DFT results

PBE run on wurtzite InN, (10-10)-oriented surface, 12.3-Å-thick slab finished: theoretical minimum direct band gap = 0.321 eV; vs experimental value: bulk InN (P63mc): band gap = 0.7 eV (approximate)
HSE06 run on Cu2S (copper sulfide), (001)-oriented film, ~8 Å thick finished: theoretical minimum direct band gap = 2.513 eV